First-principles data

## Y-Pt-Sn compound YPtSn (Pnma), (101) surface plane
r²SCAN results
workfunction: 3.36 eV

## molybdenum carbide (Mo3C2) (Fddd), (100) surface plane
r²SCAN results
workfunction: 4.32 eV

## Mn-Co-Al compound MnCoAl (Cmcm), (010) surface plane
r²SCAN results
workfunction: 4.60 eV

## Co-Rh-Bi compound CoRhBi3 (Cmmm), (010) surface plane
r2SCAN+rVV10 results
workfunction: 4.01 eV